Simulation summary

Calculations on CrGaV₂O₈ (C2/m, monoclinic) with HSE06 (remark: doubtful) yield a directionally averaged hole effective mass (harmonic mean) of 3.484 m_0.
With LDA, we obtain for BeCa2O3 (Imm2) (remark: doubtful) a directionally averaged hole effective mass (harmonic mean) of 5.218 m_0.